{"compound": "Pd2P", "space_group": "Fm-3m", "system": "(111) surface, 19.6 Å film", "method": "HSE06", "density of states within about 0.2 eV of the Fermi level [states/eV per atom]": 0.490}
{"compound": "CrPd3Cu3", "system": "(0001)-oriented film, about 11 Å thick (on the ordered crystal's own axes), with V for the outermost Cr", "method": "HSE06", "density of states within about 0.2 eV of the Fermi level [states/eV per atom]": 0.293, "spin polarisation near the Fermi level [%]": 31.37, "largest spin moment on one atom [μB]": 3.718}
{"compound": "MnFe7", "space_group": "I4/mmm", "method": "HISS", "density of states within about 0.2 eV of the Fermi level [states/eV per atom]": 0.249, "spin polarisation near the Fermi level [%]": -24.01, "largest spin moment on one atom [μB]": 3.785}
{"compound": "HfTa4C5", "space_group": "I4/m", "system": "(100) surface, 10.6 Å film", "method": "r2SCAN", "density of states within about 0.2 eV of the Fermi level [states/eV per atom]": 0.326}